Within r2SCAN meta-GGA, Al4SbAs3 in P-43m (remark: signs depend on the cell's orientation) is found to have a second harmonic generation (SHG) coefficient d14 of -31.4 pm/V.